Calculated properties

bare Cu(111) surface, H2O adsorbed on a full inhibitor layer of acetylacetone (enol) (bound by Hacac → C5H7O2* + ½ H2; 2.7 per nm²), 1.48 nm² supercell | r²SCAN+rVV10 (remark: includes a rearrangement of the surface) | shortest distance from the molecule's O to the surface's Cu: 2.08 Å | shortest distance from the molecule's H to the surface's O: 1.61 Å | elongation of the molecule's most stretched O-H bond on adsorption: 4 % | net Bader charge of the adsorbed molecule: 0.01 e